Calculated properties

Within r2SCAN meta-GGA, CaMgIr2Ga2 (P-3m1) is found to have an electrons per atom (filled shells, Ir 5d) of 8.4, a band centre from the Fermi level (filled shells, Ir 5d) of -2.31 eV, an electrons per atom (filled shells, Ga 4s) of 1.4, a band centre from the Fermi level (filled shells, Ga 4s) of -6.68 eV, an electrons per atom (filled shells, Ga 4p) of 2.5 and a band centre from the Fermi level (filled shells, Ga 4p) of -2.97 eV. Within r2SCAN meta-GGA, intermetallic Y3Cu4Al7 (C2/m, monoclinic) is found to have a mean Bader charge (Y) of 1.58 e, a mean Bader charge (Cu) of -1.38 e and a mean Bader charge (Al) of 0.11 e. C16H11MnMoO9S2 (P-1, triclinic) was studied in r2SCAN+rVV10, where its field gradient Vzz (Mn) equals -2.75 ×10²¹ V/m², its field gradient's asymmetry (Mn) equals 0.97, its quadrupole coupling size (Mn) equals 22.0 MHz, its highest NQR line (Mn) equals 5.84 MHz, its field gradient Vzz (Mo) equals 7.48 ×10²¹ V/m² and its field gradient's asymmetry (Mo) equals 0.51. Sc2PtCu2AuAl2 (P-4m2, tetragonal) was studied in r2SCAN meta-GGA, where its field gradient Vzz (Sc) equals -0.67 ×10²¹ V/m², its field gradient's asymmetry (Sc) equals 0.84, its quadrupole coupling size (Sc) equals 3.58 MHz, its highest NQR line (Sc) equals 0.710 MHz, its field gradient Vzz (Al) equals -0.33 ×10²¹ V/m² and its field gradient's asymmetry (Al) equals 0.64.